[r²SCAN + Landauer transport] Sc impurity at the hcp Ru (11-21)[1-100] symmetric tilt GB, taking the place of ruthenium atoms, 2.39 solute atoms per square nanometre (remark: this method missed its lab check on pure metals' clean boundaries; may not be converged): segregation-induced change in GB specific resistance = 0.179 fΩ m², resistance-area product = 0.575 fΩ m², average electron reflection coefficient = 47.4 %, Landauer conductance divided by cross-sectional area = 0.8247 ×10¹⁵ S/m²
[r²SCAN + Landauer transport] interstitial O at the Σ7 (321)[-111] symmetric tilt grain boundary in CsCl-type RuAl, 3.0 solute atoms per nm² (remark: this method missed its lab check on pure metals' clean boundaries; may not be converged): segregation-induced change in GB specific resistance = 0.040 fΩ m², resistance-area product = 1.16 fΩ m², average electron reflection coefficient = 61.2 %, Landauer conductance divided by cross-sectional area = 0.5303 ×10¹⁵ S/m²